Q: What does r²SCAN+U give for Ni2MnGeO6 (#146) (T/K = 300)?
A: The lattice contribution to the thermal conductivity parallel to a is 17 W/m·K, the lattice thermal conductivity along the b axis is 17 W/m·K and the LTC along the c-axis is 17 W/m·K.

Task: estimate the DFT (r2SCAN) result for LuWO4Cl (#2) (T/K = 300).
Answer: κL 2.7 W/m·K, isotopically pure lattice thermal conductivity 2.7 W/m·K, polycrystalline lattice thermal conductivity (100 nm grain size) 2.0 W/m·K, phononic thermal diffusivity 1.4 mm²/s, heat capacity at constant volume (Cv) 1.94 MJ/(m³ K) and specific-heat-weighted anharmonic phonon linewidth in percent of frequency 2.6

Task: estimate the r²SCAN+rVV10 result for CuHg2GaTe4 (#121) (T/K = 300).
Answer: κL 1.4 W/m·K, isotopically pure lattice thermal conductivity 1.4 W/m·K, polycrystalline lattice thermal conductivity (100 nm grain size) 0.98 W/m·K, phononic thermal diffusivity 1.0 mm²/s, heat capacity at constant volume (Cv) 1.32 MJ/(m³ K) and specific-heat-weighted anharmonic phonon linewidth in percent of frequency 4.0

Task: estimate the r²SCAN+rVV10 result for Cu2MgSnTe4 (#121) (T/K = 300).
Answer: lattice contribution to the thermal conductivity parallel to a 6.4 W/m·K, lattice thermal conductivity along the b axis 6.4 W/m·K and LTC along the c-axis 5.1 W/m·K

Task: estimate the DFT (r2SCAN) result for inverse spinel magnesium indate (#74) (T/K = 600).
Answer: lattice contribution to the thermal conductivity parallel to a 8.7 W/m·K, lattice thermal conductivity along the b axis 9.5 W/m·K and LTC along the c-axis 8.1 W/m·K

Q: What does DFT (r2SCAN) give for KLaPdO3 (#12) (T/K = 300)?
A: The lattice contribution to the thermal conductivity parallel to a is 4.9 W/m·K, the lattice thermal conductivity along the b axis is 5.2 W/m·K and the LTC along the c-axis is 1.6 W/m·K.

Task: estimate the DFT (r2SCAN) result for La2EuS4 (#122) (T/K = 600).
Answer: κL 1.1 W/m·K, isotopically pure lattice thermal conductivity 1.1 W/m·K, polycrystalline lattice thermal conductivity (100 nm grain size) 0.92 W/m·K, phononic thermal diffusivity 0.65 mm²/s, heat capacity at constant volume (Cv) 1.70 MJ/(m³ K) and specific-heat-weighted anharmonic phonon linewidth in percent of frequency 5.0

Q: What does DFT (r2SCAN) give for GaRhS3 (#62) (T/K = 300)?
A: The lattice contribution to the thermal conductivity parallel to a is 9.8 W/m·K, the lattice thermal conductivity along the b axis is 45 W/m·K and the LTC along the c-axis is 11 W/m·K.

Q: What does DFT (r2SCAN) give for Sr3CaMn2O5S2 (#119) (T/K = 300)?
A: The lattice contribution to the thermal conductivity parallel to a is 5.2 W/m·K, the lattice thermal conductivity along the b axis is 5.2 W/m·K and the LTC along the c-axis is 1.8 W/m·K.

Task: estimate the DFT (r2SCAN) result for KScO2 (R-3m) (at 300 K).
Answer: κL 9.9 W/m·K, isotopically pure lattice thermal conductivity 10 W/m·K, polycrystalline lattice thermal conductivity (100 nm grain size) 7.3 W/m·K, phononic thermal diffusivity 4.0 mm²/s, heat capacity at constant volume (Cv) 2.50 MJ/(m³ K) and specific-heat-weighted anharmonic phonon linewidth in percent of frequency 1.9

Q: What does r²SCAN+U give for ZrMoO4 (#12) (T/K = 300)?
A: The lattice contribution to the thermal conductivity parallel to a is 16 W/m·K, the lattice thermal conductivity along the b axis is 17 W/m·K and the LTC along the c-axis is 28 W/m·K.

Q: What does r²SCAN+rVV10 give for YTeF (P4/nmm) (at 300 K)?
A: The κL is 2.0 W/m·K, the isotopically pure lattice thermal conductivity is 2.0 W/m·K, the polycrystalline lattice thermal conductivity (100 nm grain size) is 1.7 W/m·K, the phononic thermal diffusivity is 1.0 mm²/s, the heat capacity at constant volume (Cv) is 1.91 MJ/(m³ K) and the specific-heat-weighted anharmonic phonon linewidth in percent of frequency is 6.4.

Task: estimate the r²SCAN+rVV10 result for AlSiSe (#166) (T/K = 600).
Answer: lattice contribution to the thermal conductivity parallel to a 18 W/m·K, lattice thermal conductivity along the b axis 18 W/m·K and LTC along the c-axis 1.2 W/m·K

Q: What does r²SCAN+rVV10 give for SrIn2Se4 (#66) (T/K = 600)?
A: The κL is 0.93 W/m·K, the isotopically pure lattice thermal conductivity is 0.93 W/m·K, the polycrystalline lattice thermal conductivity (100 nm grain size) is 0.77 W/m·K, the phononic thermal diffusivity is 0.66 mm²/s, the heat capacity at constant volume (Cv) is 1.41 MJ/(m³ K) and the specific-heat-weighted anharmonic phonon linewidth in percent of frequency is 4.5.

Q: What does DFT (r2SCAN) give for CaSnV2O8 (C2/m) (at 600 K)?
A: The lattice contribution to the thermal conductivity parallel to a is 2.1 W/m·K, the lattice thermal conductivity along the b axis is 3.3 W/m·K and the LTC along the c-axis is 2.2 W/m·K.

Q: What does r²SCAN+rVV10 give for AgHgCl4 (#14) (T/K = 300)?
A: The κL is 1.0 W/m·K, the isotopically pure lattice thermal conductivity is 1.1 W/m·K, the polycrystalline lattice thermal conductivity (100 nm grain size) is 0.96 W/m·K, the phononic thermal diffusivity is 0.68 mm²/s, the heat capacity at constant volume (Cv) is 1.55 MJ/(m³ K) and the specific-heat-weighted anharmonic phonon linewidth in percent of frequency is 6.2.